First-principles data

## Al2Pt4TiY (space group No. 187), on the lattice of YScPt4Al2
r2SCAN results
mean nearest-neighbor separation: 2.655 Å
average nearest-neighbor distance at the 14-coordinate Ti site: 3.009 Å

## V5NbHf2S12 (space group No. 1), +3.6% biaxial strain in the (001) plane, other dimensions held
HSE06 results
mean nearest-neighbor separation: 2.353 Å
minimum distance from Nb to its nearest neighbors: 2.396 Å
largest Nb–ligand distance in the first coordination shell: 2.898 Å

## Bi2CdTe2Se2 (space group No. 5), on the lattice of CdIn2Te2Se2
HSE06 results
mean nearest-neighbor separation: 2.745 Å
average nearest-neighbor distance at the 4-coordinate Bi site: 2.902 Å

## AlCu2 (space group No. 139), on the lattice of Au2Al
r2SCAN results
mean nearest-neighbor separation: 2.773 Å
average nearest-neighbor distance at the 14-coordinate Cu site: 2.961 Å

## AuMoZr2 (space group No. 225), on the lattice of Ti2MoAu
r2SCAN results
mean nearest-neighbor separation: 2.749 Å
average nearest-neighbor distance at the 8-coordinate Zr site: 2.749 Å

## ZnBeMgSe3 (space group No. 156), +1.2% shear strain between [1-100] and [0001]
r2SCAN results
mean nearest-neighbor separation: 2.364 Å
minimum distance from Mg to its nearest neighbors: 2.498 Å
largest Mg–ligand distance in the first coordination shell: 2.561 Å

## AlSi2HS (space group No. 156), on the lattice of GaSi2HS
r2SCAN+rVV10 results
mean nearest-neighbor separation: 2.000 Å
average nearest-neighbor distance at the 4-coordinate Al site: 2.373 Å

## BaSbSi (space group P-6m2), on the lattice of BaGeSi
r2SCAN results
mean nearest-neighbor separation: 2.840 Å
average nearest-neighbor distance at the 3-coordinate Sb site: 2.497 Å

## LiYPdPb (space group F-43m), on the lattice of LiYPdSn
r2SCAN results
mean nearest-neighbor separation: 2.908 Å
average nearest-neighbor distance at the 8-coordinate Pb site: 2.908 Å

## TaSi2 (space group No. 129), on the lattice of TaGe2
r2SCAN results
mean nearest-neighbor separation: 2.637 Å
average Si-site bond length (first coordination sphere): 2.725 Å

## PbRhZrLi (space group No. 216), on the lattice of LiZrRhSn
r2SCAN results
mean nearest-neighbor separation: 2.790 Å
average nearest-neighbor distance at the 8-coordinate Pb site: 2.790 Å

## CrWZr4 (space group No. 123), on the lattice of Ta4WCr
r2SCAN results
mean nearest-neighbor separation: 2.721 Å
average nearest-neighbor distance at the 14-coordinate Zr site: 2.978 Å

## PtRb2C2 (space group No. 164), on the lattice of Cs2PtC2
HSE06 results
mean nearest-neighbor separation: 2.242 Å
average nearest-neighbor distance at the 9-coordinate Rb site: 3.570 Å

## CuHg2InSe4 (space group I-4), +1% biaxial strain in the (001) plane, other dimensions held
r2SCAN results
mean nearest-neighbor separation: 2.522 Å
minimum distance from Hg to its nearest neighbors: 2.707 Å
largest Hg–ligand distance in the first coordination shell: 2.708 Å

## CuGaOS (space group No. 166), on the lattice of ScCuOS
r2SCAN results
mean nearest-neighbor separation: 2.164 Å
average nearest-neighbor distance at the 4-coordinate Ga site: 2.097 Å

## CuRhScSi (space group No. 216), on the lattice of ScRhCuAl
r2SCAN results
mean nearest-neighbor separation: 2.683 Å
average nearest-neighbor distance at the 8-coordinate Si site: 2.683 Å

## TiO2 (space group No. 33), on the lattice of GeO2
HSE06 results
mean nearest-neighbor separation: 1.792 Å
average nearest-neighbor distance at the 4-coordinate Ti site: 1.797 Å

## AuZr (space group No. 63), on the lattice of ZrRh
r2SCAN results
mean nearest-neighbor separation: 2.686 Å
average nearest-neighbor distance at the 11-coordinate Au site: 2.880 Å

## Rb4SeTe (space group P4/mmm), on the lattice of K4SeTe
r2SCAN results
mean nearest-neighbor separation: 3.395 Å
average nearest-neighbor distance at the 10-coordinate Rb site: 3.756 Å

## GaInMg4As2N8 (space group No. 6), on the lattice of Mg4InGaSb2N8
r2SCAN results
mean nearest-neighbor separation: 1.934 Å
average nearest-neighbor distance at the 4-coordinate As site: 1.842 Å

## MgIn2S4 (space group I-42m), on the lattice of MgIn2Se4
r2SCAN results
mean nearest-neighbor separation: 2.510 Å
average nearest-neighbor distance at the 3-coordinate S site: 2.517 Å

## ZnMgSSe (space group No. 160), +3% biaxial strain in the (10-10) plane, other dimensions held
r2SCAN results
mean nearest-neighbor separation: 2.459 Å
minimum distance from Se to its nearest neighbors: 2.488 Å
largest Se–ligand distance in the first coordination shell: 2.655 Å

## In2Cu (space group No. 129), on the lattice of AuIn2
r2SCAN results
mean nearest-neighbor separation: 2.874 Å
average nearest-neighbor distance at the 9-coordinate Cu site: 2.809 Å

## CaGe3S4 (space group No. 6), +2.4% biaxial strain in the (010) plane, other dimensions held
rVV10 results
mean nearest-neighbor separation: 2.583 Å
minimum distance from Ge to its nearest neighbors: 2.531 Å
largest Ge–ligand distance in the first coordination shell: 3.219 Å

## ordered Sn0.0625Ge0.75Si0.1875 (space group No. 156), +3% biaxial strain in the (0001) plane, other dimensions held
r2SCAN results
mean nearest-neighbor separation: 2.473 Å
minimum distance from Si to its nearest neighbors: 2.412 Å
largest Si–ligand distance in the first coordination shell: 2.502 Å

## Rb2LiIrBr6 (space group P-3m1), +2.4% biaxial strain in the (11-20) plane, other dimensions held
r2SCAN results
mean nearest-neighbor separation: 2.751 Å
minimum distance from Br to its nearest neighbors: 2.514 Å
largest Br–ligand distance in the first coordination shell: 2.744 Å

## α-V2Zn2O7 (space group No. 15), -1.5% uniaxial strain along [001], other dimensions held
r2SCAN results
mean nearest-neighbor separation: 1.738 Å
minimum distance from Zn to its nearest neighbors: 1.934 Å
largest Zn–ligand distance in the first coordination shell: 2.072 Å

## Hf2ZrTa3Ti6 (space group Cmmm), on the lattice of Hf2ZrTa3Mn6
r2SCAN results
mean nearest-neighbor separation: 2.645 Å
average nearest-neighbor distance at the 14-coordinate Ti site: 2.864 Å

## ScCaSe2 (space group No. 166), on the lattice of CaYSe2
r2SCAN results
mean nearest-neighbor separation: 2.878 Å
average nearest-neighbor distance at the 6-coordinate Sc site: 2.840 Å

## MnLiCl6 (space group No. 12), on the lattice of LiTcCl6
rVV10 results
mean nearest-neighbor separation: 2.309 Å
average nearest-neighbor distance at the 6-coordinate Mn site: 2.289 Å

## YLiS2 (space group No. 141), +1.6% biaxial strain in the (001) plane, other dimensions held
r2SCAN results
mean nearest-neighbor separation: 2.732 Å
minimum distance from Li to its nearest neighbors: 2.759 Å
largest Li–ligand distance in the first coordination shell: 2.870 Å

## magnesite (MgCO3), -4.5% uniaxial strain along [1-100], other dimensions held
r2SCAN results
mean nearest-neighbor separation: 1.431 Å
minimum distance from Mg to its nearest neighbors: 2.022 Å
largest Mg–ligand distance in the first coordination shell: 2.076 Å